Within revTPSS, BaSb₃ in No. 14 is found to have a volume per atom of 35.7 A^3/atom.

Within SCAN, AlCa₂Ba in No. 63 is found to have a density of states within about 0.2 eV of the Fermi energy of 0.952 states/eV per atom.